compound, case, theory, remark, F-H distance in the transition state (breaking bond) [Å], magnitude of the transition state's imaginary frequency (rigid slab) [cm-1], net Bader charge on the adsorbate in the transition state [e], zero-point correction to the forward barrier [eV]
surface reaction HF_ad → F_ad + H_ad on Mo(110) in the presence of 10.7 preadsorbed O per nm², 1.12 nm² cell, rev-vdW-DF2, the layer has a lower arrangement that the search missed, 1.18, 1021, -0.38, -0.15
"HF_ads → F_ads + H_ads on CoSi2(111), Si-terminated", -, rev-vdW-DF2, -, 1.13, 695, -0.33, -0.12
the reaction HF* → F* + H* on Ni-terminated δ-Ni2Si(100) (axes b < a < c), -, rev-vdW-DF2, -, 1.46, 432, -0.50, -0.15
reaction HF* → F* + H* on Si-terminated tetragonal MoSi2(112) precovered with 14.5 F per nm², 1.24 nm² cell, rev-vdW-DF2, "the layer has a lower arrangement that the search missed; the surface itself rearranges; the layer rearranges into a higher form than its reference, and a lower one may exist; may include a further rebuilding of the surface", 1.13, 770, -0.34, -0.12